First-principles data

With GGA-PBEsol, we obtain for Ti2CrWMn2 in P4mm (1 + 1 superlattice) an electronic density of states near the Fermi level (within about 0.4 eV) of 0.593 states/eV per atom. With optB86b-vdW, we obtain for TaRuGe in Pnma, No. 62 an electronic density of states near the Fermi level (within about 0.4 eV) of 0.613 states/eV per atom. With r²SCAN, we obtain for ordered NdCd₀.₅Hg₀.₅ in P4/mmm, No. 123 (superlattice period 1 + 1) (remark: doubtful: the cells may be in different spin or electronic states, so their differences needn't come from the stated change) an electronic density of states near the Fermi level (within about 0.4 eV) of 1.493 states/eV per atom, a spin polarization near E_F of 58.69 % and a maximum atom-resolved spin moment of 3.482 μB. With GGA-PBEsol, we obtain for Sc₃Pt₂ in P-3m1, No. 164 an electronic density of states near the Fermi level (within about 0.4 eV) of 0.591 states/eV per atom, a Voigt–Reuss–Hill shear modulus of 47.69 GPa, an aggregate Young's modulus Y (VRH) of 126.1 GPa, a single-crystal elastic constant C11 of 175.5 GPa, a single-crystal elastic constant C12 of 85.83 GPa and a single-crystal elastic constant C13 of 90.18 GPa. With rVV10, we obtain for ZrTiSSe₃ in Cm, No. 8 an electronic density of states near the Fermi level (within about 0.4 eV) of 0.257 states/eV per atom. Calculations on Ta₃Ti₃WIr₅ in Cmmm, No. 65 (superlattice period 2 + 2) with r²SCAN yield an electronic density of states near the Fermi level (within about 0.4 eV) of 0.675 states/eV per atom. With WC, we obtain for BaPbTi₂S₆ in P4/mmm, No. 123 (superlattice period 1 + 1) an electronic density of states near the Fermi level (within about 0.4 eV) of 0.290 states/eV per atom. Calculations on Au₂InSn in P-3m1, No. 164 (superlattice period 2 + 2) with r2SCAN+D3(BJ)-ATM yield an electronic density of states near the Fermi level (within about 0.4 eV) of 0.320 states/eV per atom. Calculations on HfMn₂As₂ in I4/mmm, No. 139 with r²SCAN yield an electronic density of states near the Fermi level (within about 0.4 eV) of 0.767 states/eV per atom. With LDA, we obtain for Heusler Co₂FeGa an electronic density of states near the Fermi level (within about 0.4 eV) of 0.674 states/eV per atom, a spin polarization near E_F of -34.26 %, a maximum atom-resolved spin moment of 2.662 μB, a MAE (positive for easy axis) of 0.000 meV per atom, a magneto-crystalline anisotropy energy (MAE) per volume (positive values favour an easy axis) of 0.000 MJ/m³ and an element-resolved orbital moment for the most magnetic element of 0.054 μB. Calculations on HfZrTi2Te8 in P2/m (1 + 1 superlattice) with rev-vdW-DF2 yield an electronic density of states near the Fermi level (within about 0.4 eV) of 0.450 states/eV per atom. With LDA, we obtain for HfTiZr₂Ta₄Ge₄ in P4mm, No. 99 (superlattice period 1 + 1) an electronic density of states near the Fermi level (within about 0.4 eV) of 0.551 states/eV per atom. With MS2, we obtain for BaCaAg4 in Pmmm (1 + 1 superlattice) an electronic density of states near the Fermi level (within about 0.4 eV) of 0.399 states/eV per atom. With GGA-PBEsol, we obtain for Ni₄BC in P-6m2, No. 187 (superlattice period 1 + 1) an electronic density of states near the Fermi level (within about 0.4 eV) of 0.514 states/eV per atom. With r²SCAN, we obtain for TiWRu₆Al₄ in Pmmm, No. 47 (superlattice period 1 + 1) an electronic density of states near the Fermi level (within about 0.4 eV) of 0.448 states/eV per atom. Calculations on HfCrCu₆ in P4/mmm, No. 123 (superlattice period 1 + 1) with rMS-RPBEl yield an electronic density of states near the Fermi level (within about 0.4 eV) of 0.628 states/eV per atom, a spin polarization near E_F of -3.86 % and a maximum atom-resolved spin moment of 3.729 μB. Calculations on Fe₂Pt₃Ni in P4/mmm, No. 123 with r2SCAN+rVV10 yield an electronic density of states near the Fermi level (within about 0.4 eV) of 0.808 states/eV per atom, a spin polarization near E_F of -60.77 % and a maximum atom-resolved spin moment of 3.284 μB. With HSE06, we obtain for La₂Pd₄Sb₂AsP in P2₁/m, No. 11 (superlattice period 2 + 2) an electronic density of states near the Fermi level (within about 0.4 eV) of 0.278 states/eV per atom. With HSE06, we obtain for InB₂ in P6/mmm, No. 191 an electronic density of states near the Fermi level (within about 0.4 eV) of 0.177 states/eV per atom, a Voigt–Reuss–Hill shear modulus of 58.07 GPa, an aggregate Young's modulus Y (VRH) of 152.7 GPa, a single-crystal elastic constant C11 of 373.4 GPa, a single-crystal elastic constant C12 of 99.94 GPa and a single-crystal elastic constant C13 of 45.70 GPa. Calculations on Nb₆GeSb in Pm-3, No. 200 (superlattice period 1 + 1) with LAK yield an electronic density of states near the Fermi level (within about 0.4 eV) of 0.922 states/eV per atom. With GGA-PBEsol, we obtain for Co₂Ir₂Rh in P4/n, No. 85 (superlattice period 2 + 2) an electronic density of states near the Fermi level (within about 0.4 eV) of 1.276 states/eV per atom, a spin polarization near E_F of -9.90 % and a maximum atom-resolved spin moment of 1.487 μB. With GGA-PBEsol, we obtain for AsTe in Fm-3m, No. 225 an electronic density of states near the Fermi level (within about 0.4 eV) of 0.518 states/eV per atom. With GGA-PBEsol, we obtain for TaCo₂ in Cmmm, No. 65 an electronic density of states near the Fermi level (within about 0.4 eV) of 0.647 states/eV per atom. Calculations on Ti₄CO₂N in P4/mmm, No. 123 (superlattice period 2 + 2) with LAK yield an electronic density of states near the Fermi level (within about 0.4 eV) of 0.498 states/eV per atom. With TASK, we obtain for ReWTe₄ in P-6m2, No. 187 (superlattice period 1 + 1) an electronic density of states near the Fermi level (within about 0.4 eV) of 0.233 states/eV per atom, a spin polarization near E_F of 73.77 % and a maximum atom-resolved spin moment of 1.187 μB. Calculations on MnCoPtAl in F-43m with GGA-PBEsol yield an electronic density of states near the Fermi level (within about 0.4 eV) of 0.337 states/eV per atom, a spin polarization near E_F of 33.69 % and a maximum atom-resolved spin moment of 3.360 μB. With GGA-PBEsol, we obtain for Zr₂MnZn in P4/mmm, No. 123 an electronic density of states near the Fermi level (within about 0.4 eV) of 0.777 states/eV per atom. Calculations on TaIr₃ in P6₃/mmc, No. 194 with mBEEF yield an electronic density of states near the Fermi level (within about 0.4 eV) of 0.346 states/eV per atom. With r2SCAN+SOC, we obtain for Ti₃S in Cmcm, No. 63 an electronic density of states near the Fermi level (within about 0.4 eV) of 0.738 states/eV per atom. With GGA-PBEsol, we obtain for SrNiCuGe in P6₃mc, No. 186 an electronic density of states near the Fermi level (within about 0.4 eV) of 0.493 states/eV per atom. Calculations on LaYPt₄Ga₄ in P4/nmm, No. 129 (superlattice period 2 + 2) with v2-sregTM yield an electronic density of states near the Fermi level (within about 0.4 eV) of 0.573 states/eV per atom. Calculations on ZrSnS2TeSe in Pm (1 + 1 superlattice) with rVV10 yield an electronic density of states near the Fermi level (within about 0.4 eV) of 0.273 states/eV per atom.